free-standing ZrO<sub>2</sub> slab (parent phase: polar orthorhombic Pca21, orientation: (101), cation layers: 12), P<sub>s</sub> along c, 1 × (OH⁻ on the + face, H⁺ on the − face) adsorbed per cell of area 37 Å² by one-shot HSE06 on r2SCAN+rVV10 orbitals and geometries (remark: not checked against measurements; sensitive to the arrangement of H; the k-mesh can miss a band edge) -> ionisation energy of the positively polarised face 6.98 eV, IP (P⁻ surface) 6.76 eV, electron affinity χ of the positively poled surface 1.81 eV, electron affinity E<sub>vac</sub> − E<sub>C</sub> on the side with negative bound polarization charge 1.59 eV, calculated E<sub>g</sub> (counting any surface states) 5.2 eV
freestanding HfO<sub>2</sub> membrane with (011) faces and 7 cation layers, derived from the antipolar orthorhombic Pbca polymorph, indices in the a, b, c = 10.0, 5.2, 5.0 Å setting, adsorbate-free by r2SCAN+rVV10 (remark: the same calculation in HSE06 missed its lab check; the k-mesh can miss a band edge) -> IE from the bulk valence band edge (two-face mean) 7.04 eV